According to r2SCAN+rVV10+SOC, free-standing monolayer PdS2 (pentagonal) (remark: such values missed their lab check) has a valence-band-maximum energy with respect to the vacuum level of -5.75 eV.